DFT results

compound, space group, system, theory, remark, result
Au2HgSiSeTe3, P1, -, EV93, -, m_h* (harmonic average over directions) 0.458 m0
Mg2TlSbN4, Pmn21, -, DFT-PBEsol, -, V/N 14 Å3/atom
TaRu3, Pmm2, -, DFT-r2SCAN, -, DOS near E_F (about ±0.2 eV) 0.913 states/eV per atom; average Fermi velocity 3.877 10⁵ m/s
CsCl-type LaSb, Pm-3m, -, DFT-HSE06, -, DOS near E_F (about ±0.2 eV) 0.407 states/eV per atom; average Fermi velocity 4.558 10⁵ m/s
Si2CO6, C2, +1% equibiaxial strain in (001), DFT-PBEsol, without LO-TO splitting, maximum zone-center phonon frequency (no LO-TO splitting) 1162 1/cm
SnZr3S4Se4, P3m1, -, HSE06+D3(BJ), doubtful: it includes the strain energy of another functional's geometry, ΔE_f -1.3 eV atom⁻¹
CdIrF6, R-3, with the lattice vectors of HgIrF6, DFT-r2SCAN, -, net magnetization 0.1 Bohr magnetons per atom
Ni5CdP, P4/mmm, -, r2SCAN+rVV10, -, ΔE_f -0.2 eV atom⁻¹
Pb3MgS4, Cmmm, -, LMBJ, doubtful, m_e* 0.29 m0
W3Pt2, P63/mmc, -, SevenNet-0 (machine-learned potential), -, V/N 18 Å3/atom
MgV3N, Pm-3m, with the lattice vectors of MgTi3N, PET-OMat-S (machine-learned potential), -, polycrystalline P-wave velocity 6.114 km s⁻¹; polycrystalline shear wave velocity 1.766 km s⁻¹; elastic Debye temperature θ_D 244.3 K
C10H8BrNO2S, P-1, -, rVV10, -, V/N 12 Å3/atom